Simulation summary

| formula | symmetry | system | theory | remark | hole mobility at 300 K (mean over directions) [cm²/(V s)] | hole mobility at 300 K (in the strained plane, on average) [cm²/(V s)] | hole mobility at 300 K (normal to the strained plane) [cm²/(V s)] |
|---|---|---|---|---|---|---|---|
| AlAsBN | R3m, rhombohedral | (112̄0) plane strained biaxially by -1% | PBEsol on HSE06 bands+SOC | doubtful | 301.6 | 289.4 | 326.0 |